First-principles data

[DFT-r2SCAN] Ta12RhAuSb2 (Pmm2), biaxially strained by -0.8% in the (001) plane: volume per atom = 17.6 Å³/atom
[DFT-HSE06] Au6PbBi (Pmm2): theoretical band gap = 0.00 eV
[DFT-PBEsol] BeZnSi2P4 (Fmm2): volume per atom = 17.5 Å³/atom
[DFT-r2SCAN] Sc3Ru2Ga (P4/mmm), biaxially strained by -1% in the (001) plane: a = 3.226 angstrom, c-axis length = 9.777 angstrom, density = 6.636 g/cm^3, average nearest-neighbour interatomic distance = 2.760 angstrom, shortest bond length from Sc to its first coordination sphere = 2.715 angstrom, maximum distance from Sc to its first-shell neighbors = 3.587 angstrom
[SCAN+rVV10] W4ReMo3Sn4 (Amm2), biaxially strained by +1.5% in the (100) plane: near-Fermi-level density of states (DOS, window half-width ≈ 0.4 eV) = 0.410 states/eV per atom
[DFT-r2SCAN] TlAt (thallium astatide) (Fm-3m): bulk elastic modulus = 16 GPa
[DFT-PBEsol] Na4BaAs2 (R-3m), biaxially strained by +1% in the (10-10) plane: conduction-band effective mass = 0.07 m_e
[DFT-HSE06] SrAuGe3 (I4mm): theoretical band gap = 0.00 eV